Compound; Space group; observed; Theory; Remark; Energy of formation [eV per atom]
ZrTiSi2; Pmc2_1; -; PW91; doubtful: it includes the strain energy of another functional's geometry; -0.79
InGaTe2; I4cm; -; vdW-DF-cx; doubtful: it includes the strain energy of another functional's geometry; -0.32
cubic CdTiO3; -; CdTiO3 (phase not stated): formation enthalpy -1231.8 kJ/mol (298 K); DFT-PBEsol; -; -2.17
CaAl2ZrO6; P4/mmm; -; DFT-PBE; doubtful: it includes the strain energy of another functional's geometry; -2.93
Si5C4Ge; P3m1; -; rVV10; -; 0.00
CoNi3Si8; R-3m; -; DFT-PBE; -; -0.40
HoCo2Sb2; I4/mmm; -; DFT-PBE; -; -0.35
CuBaGaF6; P312; -; DFT-PBEsol; doubtful: it includes the strain energy of another functional's geometry; -2.64
Ta3SnO6; P6_3/mcm; -; DFT-PBE; doubtful: it includes the strain energy of another functional's geometry; -2.21
Ba2MgF6; P-3m1; -; PET-MAD-S 1.6 (machine-learned potential); -; -3.94
InGaAlSb3; Imm2; -; MACE-MPA-0+D3(BJ) (machine-learned potential); -; -0.07
Cs3AuS; P6_3/mmc; -; DFT-r2SCAN; -; -0.73
Cs2Fe2O3; I213; -; PBE+U; -; -1.49
NbRuCoAg; Pmmm; -; rev-vdW-DF2; doubtful: it includes the strain energy of another functional's geometry; 0.13
Cd2PtZn; P4/mmm; -; SevenNet-l3i5 (machine-learned potential); -; -0.18
PdSb; F-43m; -; PET-OMat-S (machine-learned potential); -; -0.06